First-principles data

compound	space group	system	method	remark	result
CuRu2P2I2	F-43m	-1% uniaxial strain along [111]	DFT (PBE)	-	DOS within ~0.4 eV of EF 0.436 states/eV per atom; strain energy per atom 0.778 meV per atom
tetragonal lanthanum tantalate	P-4m2	-	SevenNet-0 (machine-learned potential)	-	formation energy per atom -2.96 eV/atom
tetragonal stannous fluoride	P41212	+1.6% uniaxial strain along [100], other dimensions held	WC	doubtful: it includes the strain energy of another functional's geometry	strain energy per atom 5.374 meV per atom
cubic HfTa3C4	Pm-3m	-	DFT (PBE)	-	bulk elastic modulus 305 GPa